| Formula | System | Method | Remark | Result |
|---|---|---|---|---|
| N_Co defect at a site 4.0 Å under the (0001) surface of ferromagnetically ordered Co | N shifts off the site during geometry optimization | rev-vdW-DF2 | - | z(N) − z(top atoms of clean surface) -4.86 Å; shift of N from its lattice site 1.62 Å; distance from the nitrogen atom to its nearest cobalt neighbor 1.81 Å; N Bader charge -0.96 e; change in the slab's magnetic moment -3.2 μB; maximum host-atom displacement 0.11 Å |
| single N-for-Ru substitution 4.3 Å under the terminating Al plane of RuAl(100) | N shifts off the site during geometry optimization | rev-vdW-DF2 | - | z(N) − z(top atoms of clean surface) -2.74 Å; shift of N from its lattice site 2.17 Å; distance from the nitrogen atom to its nearest aluminum neighbor 1.81 Å; distance from the nitrogen atom to its nearest ruthenium neighbor 2.10 Å; N Bader charge -1.65 e; maximum host-atom displacement 0.32 Å |
| saddle point for N migration into the Si-terminated (021) surface of ZrSi2 | axes c < a < b, 1.6 N atoms/nm², between its most stable site on the surface and that up to 2.58 Å deep | rev-vdW-DF2 | - | z(N) − z(top atoms of clean surface) -0.10 Å; distance from the nitrogen atom to its nearest silicon neighbor 1.74 Å; N Bader charge -1.74 e |
| N in place of one Al atom in the top plane of the Al-terminated θ-CuAl2(001) surface | N relaxes off the site | rev-vdW-DF2 | - | z(N) − z(top atoms of clean surface) -1.43 Å; shift of N from its lattice site 1.69 Å; distance from the nitrogen atom to its nearest aluminum neighbor 1.88 Å; N Bader charge -2.37 e; maximum host-atom displacement 0.72 Å |
| saddle point for N migration into the Ir(111) surface | N overlayer of areal density 5.2 nm⁻² (3 atoms per cell), most weakly held atom between its optimal sites on the surface and no more than 2.15 Å beneath it, remainder left adsorbed | rev-vdW-DF2 | - | z(N) − z(top atoms of clean surface) 0.14 Å; distance from the nitrogen atom to its nearest iridium neighbor 1.86 Å; distance d_N–N to the nearest neighbouring N of the overlayer 3.22 Å; N Bader charge -0.83 e |
| saddle point for N migration into the Cu(100) surface | N at 1.7 at./nm², between its strongest binding sites on the surface and within 2.15 Å below it | rev-vdW-DF2 | - | z(N) − z(top atoms of clean surface) -1.27 Å; distance from the nitrogen atom to its nearest copper neighbor 1.90 Å; N Bader charge -1.06 e |
| Si/Ti-terminated Ti5Si3(0001) with one Ti atom 1.1 Å below the surface replaced by N | N shifts off the site during geometry optimization | rev-vdW-DF2 | not fully relaxed; a whole plane shifted sideways, so it may depend on the slab's size | z(N) − z(top atoms of clean surface) 0.63 Å; shift of N from its lattice site 2.17 Å; distance from the nitrogen atom to its nearest silicon neighbor 1.83 Å; distance from the nitrogen atom to its nearest titanium neighbor 1.90 Å; N Bader charge -1.65 e; maximum host-atom displacement 1.03 Å |
| N_Ni defect at a site 2.0 Å under the (111) surface of ferromagnetically ordered Ni | N shifts off the site during geometry optimization | rev-vdW-DF2 | - | z(N) − z(top atoms of clean surface) -0.83 Å; shift of N from its lattice site 1.90 Å; distance from the nitrogen atom to its nearest nickel neighbor 1.78 Å; N Bader charge -0.89 e; change in the slab's magnetic moment -2.9 μB; maximum host-atom displacement 0.22 Å |
| N in place of one Si atom 1.9 Å below the Si-terminated NbSi2(10-12) surface | N relaxes off the site | rev-vdW-DF2 | - | z(N) − z(top atoms of clean surface) -0.64 Å; shift of N from its lattice site 1.29 Å; distance from the nitrogen atom to its nearest silicon neighbor 1.88 Å; distance from the nitrogen atom to its nearest niobium neighbor 2.16 Å; N Bader charge -1.82 e; maximum host-atom displacement 0.14 Å |
| single N-for-Ni substitution 4.3 Å under the terminating Al plane of NiAl(100) | N shifts off the site during geometry optimization | rev-vdW-DF2 | - | z(N) − z(top atoms of clean surface) -2.81 Å; shift of N from its lattice site 1.49 Å; distance from the nitrogen atom to its nearest aluminum neighbor 1.95 Å; distance from the nitrogen atom to its nearest nickel neighbor 2.00 Å; N Bader charge -2.19 e; maximum host-atom displacement 0.55 Å |
| N in place of one Ni atom 4.0 Å below the Ni/Si-terminated NiSi(111) surface | axes b < a < c, N relaxes off the site | rev-vdW-DF2 | - | z(N) − z(top atoms of clean surface) -3.57 Å; shift of N from its lattice site 1.13 Å; distance from the nitrogen atom to its nearest silicon neighbor 1.80 Å; distance from the nitrogen atom to its nearest nickel neighbor 1.95 Å; N Bader charge -2.09 e; maximum host-atom displacement 0.42 Å |
| N in place of one Sc atom 4.9 Å below the Al/Sc-terminated Al3Sc(111) surface | N relaxes off the site | rev-vdW-DF2 | - | z(N) − z(top atoms of clean surface) -3.75 Å; shift of N from its lattice site 2.01 Å; distance from the nitrogen atom to its nearest aluminum neighbor 1.98 Å; distance from the nitrogen atom to its nearest scandium neighbor 2.17 Å; N Bader charge -2.49 e; maximum host-atom displacement 0.14 Å |